DFT results

Hg2 Mg1 Se2 Te8 Zn7 (Cm) / r²SCAN (remark: doubtful: it includes the strain energy of another functional's geometry) / energy of mixing from HgZn4SeTe4 and HgMg4SeTe4 in the R3m structure: -13.81 meV/atom